DFT results

According to MACE-MPA-0+D3(BJ) (machine-learned potential), moschelite (mercurous iodide) (I4/mmm) (uniaxially strained by +1.5% along [100], zero transverse strain) has a strain energy of 0.397 meV/atom and a tension-positive uniaxial stress of 0.232 GPa.